Calculated properties

With r²SCAN, we obtain for Pb5Ga3F19 (I4cm) an E_form of -2.75 eV atom⁻¹.

Calculations on RbNaAgSb (P2_1/m) with r2SCAN+rVV10 yield an average QTAIM atomic volume of Rb of 29.6 Å³, an average QTAIM atomic volume of Na of 11.5 Å³, an average QTAIM atomic volume of Ag of 28.4 Å³ and an average QTAIM atomic volume of Sb of 54.3 Å³.

With r²SCAN, we obtain for YHf2Ga4 (I4/mmm) a DOS(EF) (with SOC) of 0.57 per eV per atom.

Calculations on K2NaInP2 (Ibam) with r2SCAN+rVV10 yield a Pugh ratio (K/G) of 1.73, a compressional wave velocity of 4.17 km s⁻¹, a sound velocity vT (shear mode) of 2.38 km s⁻¹, a Debye velocity of 2.65 km s⁻¹, a T_Debye of 263 K and a lower limit of lattice thermal conductivity of 0.55 W m-1 K-1.

With r2SCAN+rVV10, we obtain for Cs3GaS3 (C2/m) a Cs 5p electron count per atom (filled states) of 5.9, a DOS-weighted average of E − E_VBM over occupied Cs 5p states of -7.87 eV, a Ga 4s electron count per atom (filled states) of 1.0, a DOS-weighted average of E − E_VBM over occupied Ga 4s states of -6.72 eV, a Ga 4p electron count per atom (filled states) of 1.8 and a S 3p electron count per atom (filled states) of 5.0.

Calculations on Cs3Ba2NpS6 (C2/m) with r2SCAN+rVV10 yield a valence-band separation Ev1 − Ev2 within the VBM spin channel of 0.21 eV.

With r²SCAN, we obtain for NaLa(NH2)4 (Cc) an average QTAIM atomic volume of Na of 9.1 Å³, an average QTAIM atomic volume of La of 20.2 Å³, an average QTAIM atomic volume of N of 19.7 Å³ and an average QTAIM atomic volume of H of 4.9 Å³.

Calculations on Cu5MgCl12 (C2/m) with r2SCAN+U+rVV10 yield a volume per atom of 21.2 Å³ per atom.

With r²SCAN, we obtain for BaCu3Si2 (C2/m) a Vzz(Ba) of -9.33 ×10²¹ V/m², an electric field gradient asymmetry η at the barium nucleus of 0.01, a magnitude of the Ba quadrupole coupling constant of 53.3 MHz and a highest Ba NQR frequency of 26.6 MHz.

With r²SCAN, we obtain for BaSrNi4Si2 (P-6m2) a Ba 5p electron count per atom (filled states) of 6.0, an occupied Ba 5p band centre relative to EF of -13.92 eV, a Ni 3d electron count per atom (filled states) of 9.0, an occupied Ni 3d band centre relative to EF of -1.95 eV, a Si 3p electron count per atom (filled states) of 3.5 and an occupied Si 3p band centre relative to EF of -3.39 eV.

With r2SCAN+rVV10, we obtain for La4BiTeS2 (Imma) an E_form of -1.99 eV atom⁻¹.

Calculations on Ba3ScMo2O9 (Cm) with r2SCAN+U yield an electron DOS effective mass of 5.3 m0, a 300 K effective density of conduction-band states NC of 3.1e+20 per cm³, a separation between the lowest conduction band and the next one of the same spin of 0.02 eV, a hole mass of 1.8 m0, a valence-band density-of-states effective mass of 3.5 m0 and an effective density of states for holes at T = 300 K of 1.7e+20 per cm³.

Calculations on CaLa3Zn3 (Cmmm) with r²SCAN yield a reflectance at a wavelength of 450 nm of 61 %, a reflectance at a wavelength of 550 nm of 65 %, a reflectance at a wavelength of 633 nm of 65 % and a reflectance at a wavelength of 650 nm of 65 %.

With HSE, we obtain for BaCo2Sn4O11 (C2/c) a calculated minimum direct band gap of 2.54 eV and a calculated electronic band gap Eg with SOC included of 2.46 eV.

Calculations on LaMo6Te8 (R-3) with r2SCAN+rVV10 yield a reflectance at a wavelength of 450 nm of 45 %, a reflectance at a wavelength of 550 nm of 45 %, a reflectance at a wavelength of 633 nm of 43 % and a reflectance at a wavelength of 650 nm of 44 %.

Calculations on BaPd2In5 (Immm) with r²SCAN yield a ħω_p of 4.53 eV, a Fermi velocity vF (rms) of 8.09 ×10⁵ m/s, an electrical resistivity times electron MFP of 20.8 ×10⁻¹⁶ Ω m², a lowest Drude plasma frequency of 3.86 eV, a plasma frequency along the direction where it is highest of 5.14 eV and a ρλ along the most favorable axis of 16.5 ×10⁻¹⁶ Ω m².